First-principles data

Compound & Symmetry & Functional & DOS(EF) [per eV per atom] \\
\hline
Rh₃Se₄ & C2/m & DFT-r2SCAN & 0.36 \\
YRh₂Al & Fm3̄m & DFT-r2SCAN & 0.18 \\